{"compound": "Nb2NiN4", "space_group": "Fd-3m", "method": "DFT-r2SCAN", "largest atomic moment [μB]": 1.51, "magnetisation [T]": 0.00, "size of the spin polarisation at Fermi level [%]": 0.00, "lead of parallel spins over the best other order [meV per magnetic atom]": -5}
{"compound": "Be17Tc2", "space_group": "R-3m", "method": "the RPA on the volume (on r2SCAN's orbitals)", "volume by the RPA [Å³ per atom]": 8.34}